DFT results

Within PBE, lithium copper titanium sulfide (LiCuTi4S8) [#216] (uniaxial strain ε = +2% along [111]) is found to have an energy relative to the unstrained structure of 2.063 meV per atom and a uniaxial stress (tension positive) of 1.821 GPa.